According to ωB97M-V//r2SCAN+rVV10, the reaction Zr(NMe2)4* → Zr vacancy + Zr(NMe2)4(g) at a top Zr atom (originally bonded to 6 F; already out on the surface, 6.4 Å from its lattice site) on fluorinated monoclinic ZrO2(-111) surface at a F coverage of 18.0 nm⁻² (rebuilt surface structure, A_cell = 1.33 nm²) (remark: not checked against measurements; includes a rearrangement of the surface; the surface has many rebuilt forms, and lower ones may exist; the surface is metastable, as it has a lower form) has a desorption energy of the etch product of 3.66 eV.